Simulation summary

ZnHg2SeTe2 (P3m1)
functional: PET-OMat-S (machine-learned potential)
G_Hill: 14.56 GPa
Hill Young's modulus EH: 38.77 GPa
C11: 61.09 GPa
C12: 27.85 GPa
C13: 24.66 GPa
C33: 68.31 GPa

ordered Ag2SnSTe0.5Se1.5 (P1)
functional: PET-OMat-S (machine-learned potential)
G_Hill: 12.39 GPa
Hill Young's modulus EH: 33.82 GPa
Γ-point frequency of the computational cell's topmost phonon branch: 271.6 cm-1
energy of mixing ΔE_mix (reference states: Ag2SnSSe2 and Ag2SnSTe2, both in space group Cmc21): 2.141 meV per atom
Poisson's ratio (Hill): 0.364
polycrystalline longitudinal sound velocity: 3.287 km/s

SrCa2In2As4 (C2/m)
functional: PET-OMat-S (machine-learned potential)
G_Hill: 20.76 GPa
Hill Young's modulus EH: 51.87 GPa
Γ-point frequency of the computational cell's topmost phonon branch: 210.1 cm-1
energy of mixing ΔE_mix (reference states: Sr3In2As4 and Ca3In2As4, both in space group C2/m): 5.980 meV per atom
Poisson's ratio (Hill): 0.249
polycrystalline longitudinal sound velocity: 3.798 km/s

Sr2Al2O5 (C2/m)
functional: PBEsol
G_Hill: 67.25 GPa
Hill Young's modulus EH: 169.0 GPa
Poisson's ratio (Hill): 0.256
polycrystalline longitudinal sound velocity: 6.745 km/s
polycrystalline shear wave velocity: 3.862 km/s

Sn5Ge4Si3 (P3m1)
functional: PET-OMat-S (machine-learned potential)
G_Hill: 28.08 GPa
Hill Young's modulus EH: 70.55 GPa
C11: 84.73 GPa
C12: 28.85 GPa
C13: 25.89 GPa
C33: 105.2 GPa

YCuOSe (P4/nmm)
functional: LDA
G_Hill: 43.72 GPa
Hill Young's modulus EH: 114.5 GPa
C11: 205.2 GPa
C12: 62.15 GPa
C13: 68.48 GPa

Si5Sn (I-4m2)
functional: PET-MAD-S 1.6 (machine-learned potential)
G_Hill: 45.45 GPa
Hill Young's modulus EH: 113.9 GPa
C11: 141.9 GPa
C12: 33.58 GPa
C13: 54.55 GPa
C33: 123.3 GPa

MgLaPd2Ge (I-4m2)
functional: MACE-MPA-0 (machine-learned potential)
G_Hill: 14.21 GPa
Hill Young's modulus EH: 40.10 GPa
C11: 86.69 GPa
C12: 63.70 GPa
C13: 72.83 GPa
C33: 90.13 GPa

MgHfCoGa (F-43m)
functional: SevenNet-l3i5 (machine-learned potential)
G_Hill: 20.32 GPa
Hill Young's modulus EH: 57.67 GPa
C11: 136.9 GPa
C12: 109.2 GPa
C44: 26.22 GPa
Poisson's ratio (Hill): 0.419

RbBiSe2 (R-3m)
functional: PET-OMat-S (machine-learned potential)
G_Hill: 18.28 GPa
Hill Young's modulus EH: 45.93 GPa
C11: 58.74 GPa
C12: 14.79 GPa
C13: 20.65 GPa
C33: 52.82 GPa

LaPt2Al2 (P4/mmm)
functional: MACE-MPA-0 (machine-learned potential)
G_Hill: 45.37 GPa
Hill Young's modulus EH: 120.2 GPa
C11: 160.2 GPa
C12: 76.87 GPa
C13: 84.72 GPa
C33: 228.1 GPa

ordered BaGa2Te0.5Se3.5 (Pm)
functional: PET-OMat-S (machine-learned potential)
G_Hill: 13.01 GPa
Hill Young's modulus EH: 33.00 GPa
Γ-point frequency of the computational cell's topmost phonon branch: 270.6 cm-1
energy of mixing ΔE_mix (reference states: BaGa2Te4 and BaGa2Se4, both in space group Cccm): 5.518 meV per atom
Poisson's ratio (Hill): 0.269
polycrystalline longitudinal sound velocity: 2.961 km/s

Zr2TiCu (P4/mmm)
functional: PET-OMAD-S (machine-learned potential)
G_Hill: 34.79 GPa
Hill Young's modulus EH: 93.76 GPa
C11: 138.8 GPa
C12: 75.81 GPa
C13: 92.31 GPa
C33: 124.3 GPa

delafossite AgAlO2 (R-3m), at 12 GPa
functional: PBEsol
G_Hill: 62.45 GPa
Hill Young's modulus EH: 171.4 GPa
C11: 380.1 GPa
C12: 120.1 GPa
C13: 108.3 GPa

Ca3MnC4 (C2/m)
functional: MACE-MPA-0 (machine-learned potential)
G_Hill: 29.85 GPa
Hill Young's modulus EH: 76.78 GPa
Poisson's ratio (Hill): 0.286
polycrystalline longitudinal sound velocity: 5.898 km/s
polycrystalline shear wave velocity: 3.229 km/s
θD from elastic constants: 423.8 K

ordered Ta0.5Nb0.5OBr2I (Cm)
functional: SevenNet-l3i5+D3(BJ) (machine-learned potential)
G_Hill: 9.65 GPa
Hill Young's modulus EH: 25.33 GPa
Γ-point frequency of the computational cell's topmost phonon branch: 376.1 cm-1
Poisson's ratio (Hill): 0.313

ordered Cd0.75Hg0.25S0.25Se0.75 (Amm2)
functional: PBEsol
G_Hill: 15.26 GPa
Hill Young's modulus EH: 41.83 GPa
Poisson's ratio (Hill): 0.370
polycrystalline longitudinal sound velocity: 3.482 km/s
polycrystalline shear wave velocity: 1.580 km/s
θD from elastic constants: 175.9 K

RhCo3Al4 (P4/mmm)
functional: PET-OMat-S (machine-learned potential)
G_Hill: 98.31 GPa
Hill Young's modulus EH: 249.0 GPa
C11: 260.3 GPa
C12: 140.3 GPa
C13: 129.5 GPa
C33: 279.5 GPa

Rb2H2Te (C2/c)
functional: PET-OMat-S (machine-learned potential)
G_Hill: 6.87 GPa
Hill Young's modulus EH: 16.99 GPa
Poisson's ratio (Hill): 0.236
polycrystalline longitudinal sound velocity: 2.523 km/s
polycrystalline shear wave velocity: 1.483 km/s
θD from elastic constants: 154.2 K

MgB2Se2S2 (Cm)
functional: PET-OMat-S+D3(BJ) (machine-learned potential)
G_Hill: 28.10 GPa
Hill Young's modulus EH: 67.48 GPa
Γ-point frequency of the computational cell's topmost phonon branch: 748.5 cm-1
energy of mixing ΔE_mix (reference states: MgB2S4 and MgB2Se4, both in space group I4/m): 5.215 meV per atom
Poisson's ratio (Hill): 0.201
polycrystalline longitudinal sound velocity: 4.603 km/s

SrMg2InGe (I4mm)
functional: PET-OMAD-S (machine-learned potential)
G_Hill: 26.97 GPa
Hill Young's modulus EH: 66.45 GPa
C11: 65.62 GPa
C12: 25.50 GPa
C13: 27.66 GPa
C33: 81.32 GPa

Ta3VCr8 (P-4m2)
functional: PET-OMat-S (machine-learned potential)
G_Hill: 66.87 GPa
Hill Young's modulus EH: 183.3 GPa
C11: 327.6 GPa
C12: 186.8 GPa
C13: 193.6 GPa
C33: 318.7 GPa

TiSi3C4 (Pmm2)
functional: GFN1-xTB (tight binding)
G_Hill: 89.09 GPa
Hill Young's modulus EH: 229.8 GPa
Poisson's ratio (Hill): 0.289
polycrystalline longitudinal sound velocity: 9.544 km/s
polycrystalline shear wave velocity: 5.195 km/s

Ra2MgF6 (I4/mmm)
functional: PET-MAD-S 1.6 (machine-learned potential)
G_Hill: 24.94 GPa
Hill Young's modulus EH: 65.50 GPa
C11: 111.6 GPa
C12: 29.27 GPa
C13: 44.92 GPa
C33: 70.89 GPa